Computed values

Calculations on Ca5LaPd6 [Cmmm] with r2SCAN yield a small-sphere absorption in water over the 400–700 nm range of 32 μm²/μm³ and a small-sphere absorption in water over the 700–1350 nm range of 4.8 μm²/μm³.
With r2SCAN, we obtain for Y2Co3Si [P63/mmc] a small-sphere absorption in water over the 400–700 nm range of 14 μm²/μm³ and a small-sphere absorption in water over the 700–1350 nm range of 3.8 μm²/μm³.
With r2SCAN, we obtain for ordered Ba0.5Sr0.5InSn [P63/mmc] a small-sphere absorption in water over the 400–700 nm range of 14 μm²/μm³ and a small-sphere absorption in water over the 700–1350 nm range of 5.5 μm²/μm³.
With r2SCAN, we obtain for Ba3Ag2Si2 [C2/m] a small-sphere absorption in water over the 400–700 nm range of 22 μm²/μm³ and a small-sphere absorption in water over the 700–1350 nm range of 7.3 μm²/μm³.
With r2SCAN, we obtain for NbFe2Ir [P4/mmm] a small-sphere absorption in water over the 400–700 nm range of 10 μm²/μm³ and a small-sphere absorption in water over the 700–1350 nm range of 3.6 μm²/μm³.
Calculations on LaRh3P [I4mm] with r2SCAN yield a small-sphere absorption in water over the 400–700 nm range of 13 μm²/μm³ and a small-sphere absorption in water over the 700–1350 nm range of 3.9 μm²/μm³.
With r2SCAN, we obtain for Y3Ag2Si4 [C2/m] a small-sphere absorption in water over the 400–700 nm range of 16 μm²/μm³ and a small-sphere absorption in water over the 700–1350 nm range of 6.1 μm²/μm³.
Calculations on PtCu2Zn4 [I4/mmm] with r2SCAN yield a small-sphere absorption in water over the 400–700 nm range of 21 μm²/μm³ and a small-sphere absorption in water over the 700–1350 nm range of 4.3 μm²/μm³.
With r2SCAN, we obtain for La4PtAl12 [Im-3m] a small-sphere absorption in water over the 400–700 nm range of 12 μm²/μm³ and a small-sphere absorption in water over the 700–1350 nm range of 4.3 μm²/μm³.
Calculations on ZnGeAs2 [P-4m2] with r2SCAN yield a small-sphere absorption in water over the 400–700 nm range of 5.7 μm²/μm³ and a small-sphere absorption in water over the 700–1350 nm range of 3.0 μm²/μm³.
Calculations on ThBeSn [P63/mmc] with r2SCAN yield a small-sphere absorption in water over the 400–700 nm range of 15 μm²/μm³ and a small-sphere absorption in water over the 700–1350 nm range of 4.9 μm²/μm³.
With r2SCAN, we obtain for SrY4Pd5 [P4/mmm] a small-sphere absorption in water over the 400–700 nm range of 33 μm²/μm³ and a small-sphere absorption in water over the 700–1350 nm range of 7.6 μm²/μm³.
With r2SCAN, we obtain for ScMgPdSn [F-43m] a small-sphere absorption in water over the 400–700 nm range of 17 μm²/μm³ and a small-sphere absorption in water over the 700–1350 nm range of 6.6 μm²/μm³.
Calculations on Hf5O2N5 [Cm] with r2SCAN yield a small-sphere absorption in water over the 400–700 nm range of 5.2 μm²/μm³ and a small-sphere absorption in water over the 700–1350 nm range of 11 μm²/μm³.
Calculations on ZrMnFe [Imma] with r2SCAN yield a small-sphere absorption in water over the 400–700 nm range of 13 μm²/μm³ and a small-sphere absorption in water over the 700–1350 nm range of 4.2 μm²/μm³.
Calculations on Rh5Zn2GeB2 [P4/mbm] with r2SCAN yield a small-sphere absorption in water over the 400–700 nm range of 15 μm²/μm³ and a small-sphere absorption in water over the 700–1350 nm range of 5.3 μm²/μm³.